PBE run on Mg2CdZn3S3Se3 [P31m] finished: density = 4.013 g/cm³, mean distance to the nearest neighbour = 2.463 Å, lattice constant a = 7.010 Å, lattice constant c = 6.711 Å, mean distance from Mg to its 4 nearest neighbours = 2.512 Å, mean distance from Cd to its 4 nearest neighbours = 2.604 Å
HSE06@PBE run on NaKCl2 [R-3m], (11-20) surface, 4.3 Å film finished: theoretical smallest direct gap = 5.817 eV
PBE run on PtPdGeSi [Pmn21], (100) slab, 8.9 Å thin film (remark: doubtful: it includes the strain energy of another functional's geometry) finished: surface energy = 1.41 J/m²
PW91 run on Os [Cmcm] finished: density of states within about 0.4 eV of the Fermi level = 0.624 states/eV per atom